Compound  Space group  Case  Theory  Remark  Photon energy of vertical emission on electron capture at charge +1, if radiative [eV]  Vertical photoionisation energy for electron release from charge state 0 [eV]
monoclinic ZrO2  No. 14  As substituting for Zr (As_Zr), net spin 0 μB at charge +1 and 1 μB at charge 0  r2SCAN  one charge is never the lowest (negative U); such energies were too low in their lab check  0.27  3.90